First-principles data

Compound  Space group  System  Method  Remark  Result
Ir1 Li2 O6 Re1  R3̄  (112̄0) slab, 5.1 Å thick  HSE06@PBE  -  VBM depth below vacuum 5.9 eV
chalcopyrite-type NaPN₂  -  -  HSE06@PBE  -  calculated band-gap energy 6.2 eV
Au1 Pd1 Sn8  C222  -  PET-MAD-S 1.6 (machine-learned potential)  -  cell volume per atom 25 Å^3/atom
Hf2 S2 Se4 Zr1  Cm  -  PBE+D3(BJ)  -  a-axis lattice constant 19.14 Å; unit-cell parameter b 3.689 Å; unit-cell parameter c 5.994 Å; crystallographic density Dx 6.499 g cm⁻³; average nearest-neighbor distance ⟨dNN⟩ 2.597 Å; β angle of the conventional unit cell 90.71 °
Ba2 O3 Sr1  P3̄m1  La at the Ba position, 25% La doping  HSE  doubtful: the moment doesn't fit the electron count, so bands are partly filled on this k-mesh  calculated largest Eg near the Fermi energy 2.847 eV; calculated energy gap between occupied and unoccupied states 0.000 eV; net spin magnetic moment per cell 0.503 μ_B; highest spin magnetic moment among all atomic sites 0.045 μ_B
Hf1 O4 Ti1  P4̄2₁m  (100) slab, 9.5 Å thick  GGA-PBE  -  VBM depth below vacuum 7.6 eV
SnSi5  P3m1  (11-20) surface, 6.0 Å film, hydrogen-capped  HSE06@PBE  -  VBM depth below vacuum 5.2 eV
Sn3PbTe4  Pm-3m  -  GGA-PBE  -  Hill-averaged shear modulus GH 26.56 GPa; aggregate Young's modulus Y (VRH) 65.43 GPa; ΔE_mix vs. Fm3̄m SnTe and Fm3̄m PbTe 4.464 meV/atom; Poisson's ratio (Hill) 0.232; isotropic aggregate VP 3.382 km/s; transverse sound velocity vt of the polycrystalline aggregate 1.999 km/s
Al1 C1 Si1 Ta1  R3m  -  r²SCAN  -  calculated band-gap energy 0.0 eV
Hg1 Te2 Zn1  R3m  (112̄0) slab, 11.3 Å thick  PBEsol+D3(BJ)  -  electron affinity χ 4.2 eV
Co3 Ni3 Pt2  Pmmm  Pd at the Ni position (site 2 of 3), 16.7% Pd doping  GGA-PBE  -  near-Fermi-level density of states (DOS, window half-width ≈ 0.4 eV) 1.209 states/eV per atom; spin polarization near the Fermi level -60.55 %; net spin magnetic moment per cell 16.59 μ_B; highest spin magnetic moment among all atomic sites 1.848 μ_B
Cs1 I1  -  (001)-oriented slab, ~12 Å thick  PBE+D3  -  electron affinity χ 1.5 eV